Simulation summary

r²SCAN predicts that As at the S position (site 1 of 3) in Zn6S3SeTe2 in P1 (1 in every 6 substituted) (remark: doubtful) has a substitution energy of 2.08 eV.
TM predicts that Ru substituting for Nb in Mg2ScNbO6 in R3 (1 in 4) has a net spin moment of the cell of 3 μB and a largest spin moment on one atom of 1.985 μB.
LDA gives Pb substituting for Al in WAlO4 in C2/m (1 in 6) (remark: doubtful: it includes the strain energy of another functional's geometry) a substitution energy of 8.31 eV.
PBEsol predicts that Fe6CoPt in P4/mmm has a magnetic moment of 2.25 μB/atom.